Simulation summary

Compound, Case, Method, Remark, Quadrupole coupling C_Q of ¹⁷O [MHz]
amorphous InGaZnO4 of low density (5.53 g/cm³), "O atom (bonded to 4 In; 3.62 Å from the defect) at an O vacancy holding one H (charge +1; as H on metal; the missing O was bonded to 1 In and 2 Zn; nearest metals Zn at 1.5 Å, Zn at 1.6 Å, In at 2.5 Å, Ga at 2.9 Å and Zn at 3.4 Å)", LAK on r2SCAN geometries, such values missed their lab check; a learned potential made the glass, 3.02